Compound  Space group  Case  Functional  Unit cell dimension a [angstrom]  c-axis length [angstrom]  Average distance from the dopant site to its 4 nearest neighbors [angstrom]  Lattice volume change on a per-atom basis [%]
CuSn₃O₄  P4mm  aluminum substituting for tin (Al_Sn) (site 3 of 3), 16.7% Al  r2SCAN+rVV10  3.847  8.740  1.843  -0.578